SbGa3Se4TeS (Cm, #8) by DFT-PBEsol (remark: doubtful) => effective mass of electrons 0.62 mₑ
La2ZrInO (P4/mmm, #123) by hybrid DFT (HSE06) => theoretical band gap 0.0 eV